{"compound": "Cs₂LiMoF₆", "space_group": "#225", "method": "Hartree-Fock", "remark": "without LO-TO splitting", "highest phonon wavenumber at q = 0 (without LO–TO splitting) [cm⁻¹]": 491}
{"compound": "BaRh2O6", "space_group": "P-31m", "system": "on the lattice of CaRh2O6", "method": "MACE-MPA-0 (machine-learned potential)", "remark": "without LO-TO splitting", "highest phonon wavenumber at q = 0 (without LO–TO splitting) [cm⁻¹]": 664}
{"compound": "SrCa₂SSe₂", "space_group": "#71", "system": "-1.2% biaxial strain in the (001) plane", "method": "r2SCAN", "remark": "without LO-TO splitting", "highest phonon wavenumber at q = 0 (without LO–TO splitting) [cm⁻¹]": 241}
{"compound": "LiAgO2", "space_group": "C2/c", "method": "r2SCAN", "remark": "without LO-TO splitting", "highest phonon wavenumber at q = 0 (without LO–TO splitting) [cm⁻¹]": 587}
{"compound": "CaBi₂O₆", "space_group": "#162", "method": "BLYP+D3(BJ)", "remark": "doubtful: it relaxed to a cell whose proportions differ from the given one's by over 8%; without LO-TO splitting", "highest phonon wavenumber at q = 0 (without LO–TO splitting) [cm⁻¹]": 528}
{"compound": "Co₄Mn₃Fe", "space_group": "#229", "method": "HSE06", "remark": "without LO-TO splitting", "highest phonon wavenumber at q = 0 (without LO–TO splitting) [cm⁻¹]": 273}
{"compound": "CoGa", "space_group": "#198", "method": "PET-OMat-S (machine-learned potential)", "remark": "without LO-TO splitting", "highest phonon wavenumber at q = 0 (without LO–TO splitting) [cm⁻¹]": 283}
{"compound": "Bi2Te3-type indium(III) telluride", "system": "+2.4% uniaxial strain along [0001], other dimensions held", "method": "rVV10", "remark": "without LO-TO splitting", "highest phonon wavenumber at q = 0 (without LO–TO splitting) [cm⁻¹]": 133}
{"compound": "CaAg₂SiSTe₃", "space_group": "#8", "method": "PBEsol", "remark": "without LO-TO splitting", "highest phonon wavenumber at q = 0 (without LO–TO splitting) [cm⁻¹]": 477}
{"compound": "CaNi₂SiAs", "space_group": "#107", "method": "PET-OMat-S (machine-learned potential)", "remark": "without LO-TO splitting", "highest phonon wavenumber at q = 0 (without LO–TO splitting) [cm⁻¹]": 339}
{"compound": "CuAgB₂S₂Se₂", "space_group": "#5", "method": "PBEsol", "remark": "without LO-TO splitting", "highest phonon wavenumber at q = 0 (without LO–TO splitting) [cm⁻¹]": 642}
{"compound": "Sr₂CaRuS₆", "space_group": "#87", "method": "r2SCAN", "remark": "without LO-TO splitting", "highest phonon wavenumber at q = 0 (without LO–TO splitting) [cm⁻¹]": 417}